The (1 3 1) surface of Nb3Ni3Ga2 (Cmcm) (no spin) was studied in r2SCAN, where its specific surface energy equals 2.0 J m⁻².
Within r2SCAN, the (0001) surface of SrPbLa8Si6O26 (P3) is found to have a specific surface energy of 1.0 J m⁻².
Within PBEsol, the (10-12) surface of CrGe2 (P6_222) (no spin) (remark: may be polar) is found to have a specific surface energy of 1.5 J m⁻².
The (10-2) surface of CsSbS2 (P21/c) was studied in r2SCAN, where its specific surface energy equals 0.2 J m⁻².